Computed values

Q: What does DFT (r2SCAN) give for tetragonal (P42/nmc) ZrO2:Sc with Sc at a cation-site fraction of 12.5% and compensating V_O at an O-site fraction of 3.12% (epitaxially strained to the (001) plane of the polar phase at +2% biaxial strain, in its own lowest-energy orientation, single Zr28Sc4O62 SQS) (remark: not checked against measurements; the tetragonal cell is distorted, and is tetragonal only on average)?
A: The average ion-clamped dielectric constant ε_∞ is 4.71.

Q: What does DFT (r2SCAN) give for tetragonal (P42/nmc) HfO2 with S on 1.56% of the anion sites (stress-free, Hf32O63S cell) (remark: not checked against measurements; the tetragonal cell is distorted, and is tetragonal only on average; the cell is held, and may deform if free)?
A: The average ion-clamped dielectric constant ε_∞ is 4.60.

Q: What does DFT-LDA give for tetragonal (P42/nmc) ZrO2:Pr with Pr at a cation-site fraction of 18.8% and compensating V_O at an O-site fraction of 4.69% (zero external stress, random alloy modelled by one Zr26Pr6O61 SQS) (remark: not checked against measurements; the tetragonal cell is distorted, and is tetragonal only on average; nearer to cubic than to tetragonal)?
A: The average ion-clamped dielectric constant ε_∞ is 5.35.

Task: estimate the r2SCAN+rVV10 result for polar o-Hf0.25Zr0.75O2 with 6.25% of the cations replaced by Mg and 3.12% of the O sites left vacant as compensation (zero external stress, random alloy modelled by one Zr23Hf7Mg2O62 SQS) (remark: not checked against measurements).
Answer: average ion-clamped dielectric constant ε_∞ 4.83

Task: estimate the r2SCAN+rVV10 result for tetragonal P42/nmc Hf0.5Zr0.5O2 co-doped with Sc on 6.25% of cation sites and H on 3.12% of anion sites (zero external stress, random alloy modelled by one Hf15Zr15Sc2O62H2 SQS) (remark: not checked against measurements).
Answer: average ion-clamped dielectric constant ε_∞ 4.95

Task: estimate the DFT (PBEsol) result for the polar Pca2₁ phase of HfO2 with 3.12 cat.% Si and 3.12 cat.% Ce (zero external stress, random alloy modelled by one Hf30SiCeO64 SQS) (remark: not checked against measurements).
Answer: average ion-clamped dielectric constant ε_∞ 5.19

Task: estimate the DFT (PBEsol) result for polar orthorhombic Hf0.25Zr0.75O2 with Si substituting for 3.12% of the cations (zero external stress, random alloy modelled by one Zr24Hf7SiO64 SQS) (remark: not checked against measurements).
Answer: average ion-clamped dielectric constant ε_∞ 5.38

Task: estimate the hybrid DFT (HSE06) result for the P21/c monoclinic phase of HfO2 with La dopants on 3.12% of cation sites and P co-dopants on 3.12% (zero external stress, random alloy modelled by one Hf30LaPO64 SQS) (remark: not checked against measurements).
Answer: average ion-clamped dielectric constant ε_∞ 4.17

Task: estimate the DFT-LDA result for monoclinic (P21/c) HfO2 with La on 6.25% of the cation sites and W on 3.12% of the cation sites (stress-free, one quasi-random Hf29La2WO64 cell) (remark: not checked against measurements).
Answer: average ion-clamped dielectric constant ε_∞ 5.09

Q: What does hybrid DFT (HSE06) give for monoclinic (P21/c) HfO2 with Ho on 12.5% of the cation sites and compensating vacancies on 3.12% of the O sites (stress-free, one quasi-random Hf28Ho4O62 cell) (remark: not checked against measurements)?
A: The average ion-clamped dielectric constant ε_∞ is 4.16.

Q: What does DFT (r2SCAN) give for the polar Pca2₁ phase of ZrO2 with 12.5 cat.% Sc and 6.25 cat.% Mo (zero external stress, random alloy modelled by one Zr26Sc4Mo2O64 SQS) (remark: not checked against measurements)?
A: The average ion-clamped dielectric constant ε_∞ is 5.16.

Q: What does r2SCAN+rVV10 give for polar orthorhombic (Pca21) ZrO2 with Ho on 12.5% of the cation sites and compensating vacancies on 3.12% of the O sites (stress-free, one quasi-random Zr28Ho4O62 cell) (remark: not checked against measurements; a more distorted form of the stress-free polar phase is lower)?
A: The average ion-clamped dielectric constant ε_∞ is 4.87.

Q: What does DFT (PBEsol) give for Al,Y-codoped m-HfO2 (P21/c), 3.12% Al and 3.12% Y per cation site, compensating V_O on 1.56% of O sites (zero external stress, random alloy modelled by one Hf30AlYO63 SQS) (remark: not checked against measurements)?
A: The average ion-clamped dielectric constant ε_∞ is 4.87.

Q: What does DFT-LDA give for HfO2 in the tetragonal P42/nmc phase with 3.12% scandium and 3.12% vanadium substitution on the cation sublattice (zero external stress, random alloy modelled by one Hf30ScVO64 SQS) (remark: not checked against measurements; the cell is held, and may deform if free)?
A: The average ion-clamped dielectric constant ε_∞ is 5.30.

Q: What does DFT (r2SCAN) give for the P21/c monoclinic phase of HfO2 with Ga dopants on 9.38% of cation sites and V co-dopants on 9.38% (zero external stress, random alloy modelled by one Hf26Ga3V3O64 SQS) (remark: not checked against measurements)?
A: The average ion-clamped dielectric constant ε_∞ is 4.81.

Task: estimate the hybrid DFT (HSE06) result for the polar Pca2₁ phase of ZrO2 with 6.25 cat.% Mg and 12.5 cat.% Nb (zero external stress, random alloy modelled by one Zr26Nb4Mg2O64 SQS) (remark: not checked against measurements).
Answer: average ion-clamped dielectric constant ε_∞ 4.74

Task: estimate the DFT (PBEsol) result for ZrO2 in the tetragonal P42/nmc phase with 3.12% silicon and 3.12% tin substitution on the cation sublattice (zero external stress, random alloy modelled by one Zr30SiSnO64 SQS) (remark: not checked against measurements).
Answer: average ion-clamped dielectric constant ε_∞ 5.50

Task: estimate the hybrid DFT (HSE06) result for Hf0.5Zr0.5O2 in the tetragonal P42/nmc phase with 9.38% lanthanum and 9.38% vanadium substitution on the cation sublattice (zero external stress, random alloy modelled by one Hf13Zr13La3V3O64 SQS) (remark: not checked against measurements; the tetragonal cell is distorted, and is tetragonal only on average).
Answer: average ion-clamped dielectric constant ε_∞ 4.61

Q: What does DFT (r2SCAN) give for Mg-substituted m-phase Hf0.75Zr0.25O2 (P21/c) with a Mg cation fraction of 3.12% and a compensating O-vacancy fraction of 1.56% (zero external stress, random alloy modelled by one Hf23Zr8MgO63 SQS) (remark: not checked against measurements)?
A: The average ion-clamped dielectric constant ε_∞ is 4.55.

Task: estimate the DFT (r2SCAN) result for the P21/c monoclinic phase of HfO2 with Y dopants on 6.25% of cation sites and V co-dopants on 6.25% (zero external stress, random alloy modelled by one Hf28Y2V2O64 SQS) (remark: not checked against measurements).
Answer: average ion-clamped dielectric constant ε_∞ 4.74

Task: estimate the DFT (r2SCAN) result for the polar Pca2₁ phase of HfO2 with 6.25 cat.% Sr and 12.5 cat.% Nb (zero external stress, random alloy modelled by one Hf26Nb4Sr2O64 SQS) (remark: not checked against measurements).
Answer: average ion-clamped dielectric constant ε_∞ 4.86

Q: What does DFT (r2SCAN) give for HfO2 in the tetragonal P42/nmc phase with 6.25% scandium and 6.25% phosphorus substitution on the cation sublattice (zero external stress, random alloy modelled by one Hf28Sc2P2O64 SQS) (remark: not checked against measurements; the tetragonal cell is distorted, and is tetragonal only on average; the cell is held, and may deform if free)?
A: The average ion-clamped dielectric constant ε_∞ is 4.58.

Q: What does r2SCAN+rVV10 give for m-ZrO2 (space group P21/c) with substitutional Y at 6.25% of cation sites and H at 3.12% of anion sites (zero external stress, random alloy modelled by one Zr30Y2O62H2 SQS) (remark: not checked against measurements)?
A: The average ion-clamped dielectric constant ε_∞ is 4.82.

Task: estimate the r2SCAN+rVV10 result for Hf0.5Zr0.5O2 with the monoclinic P21/c structure, C incorporated on 3.12% of anion sites, O-site vacancies (3.12%) providing charge compensation (zero external stress, random alloy modelled by one Hf16Zr16C2O60 SQS) (remark: not checked against measurements).
Answer: average ion-clamped dielectric constant ε_∞ 4.96

Q: What does hybrid DFT (HSE06) give for tetragonal (P42/nmc) HfO2 with Sr on 6.25% of the cation sites and W on 6.25% of the cation sites (stress-free, one quasi-random Hf28Sr2W2O64 cell) (remark: not checked against measurements; the tetragonal cell is distorted, and is tetragonal only on average)?
A: The average ion-clamped dielectric constant ε_∞ is 4.43.

Q: What does r2SCAN+rVV10 give for the polar Pca2₁ phase of HfO2 with 6.25 cat.% Sr and 6.25 cat.% Mo (zero external stress, random alloy modelled by one Hf28Sr2Mo2O64 SQS) (remark: not checked against measurements)?
A: The average ion-clamped dielectric constant ε_∞ is 4.94.

Q: What does DFT-LDA give for polar orthorhombic (Pca21) Hf0.5Zr0.5O2 with Y on 6.25% of the cation sites and P on 6.25% of the cation sites (stress-free, one quasi-random Hf14Zr14Y2P2O64 cell) (remark: not checked against measurements)?
A: The average ion-clamped dielectric constant ε_∞ is 5.11.

Q: What does r2SCAN+rVV10 give for tetragonal (P42/nmc) Hf0.5Zr0.5O2 with Y on 6.25% of the cation sites and Cl on 3.12% of the anion sites (stress-free, one quasi-random Hf15Zr15Y2O62Cl2 cell) (remark: not checked against measurements; the tetragonal cell is distorted, and is tetragonal only on average)?
A: The average ion-clamped dielectric constant ε_∞ is 4.86.

Task: estimate the DFT (r2SCAN) result for the polar Pca2₁ phase of HfO2 with 6.25 cat.% Mg and 6.25 cat.% W (zero external stress, random alloy modelled by one Hf28Mg2W2O64 SQS) (remark: not checked against measurements).
Answer: average ion-clamped dielectric constant ε_∞ 4.78

Q: What does DFT-LDA give for ZrO2 in the tetragonal P42/nmc phase with 6.25% yttrium and 6.25% vanadium substitution on the cation sublattice (zero external stress, random alloy modelled by one Zr28Y2V2O64 SQS) (remark: not checked against measurements)?
A: The average ion-clamped dielectric constant ε_∞ is 5.64.

Q: What does r2SCAN+rVV10 give for tetragonal (P42/nmc) Hf0.5Zr0.5O2 with Ga on 3.12% of the cation sites and F on 1.56% of the anion sites (stress-free, one quasi-random Zr16Hf15GaO63F cell) (remark: not checked against measurements)?
A: The average ion-clamped dielectric constant ε_∞ is 4.87.

Task: estimate the r2SCAN+rVV10 result for the P21/c monoclinic phase of HfO2 with Ba dopants on 6.25% of cation sites and Ta co-dopants on 12.5% (zero external stress, random alloy modelled by one Hf26Ta4Ba2O64 SQS) (remark: not checked against measurements).
Answer: average ion-clamped dielectric constant ε_∞ 4.62